Simulation summary

MACE-MPA-0 (machine-learned potential) predicts that Sr2Mg6Zn3 (P-62m) has an energy of formation of -0.1 eV per atom.
DFT (r2SCAN) gives tetragonal SnHf2 (I4/mcm) an energy of formation of -0.3 eV per atom.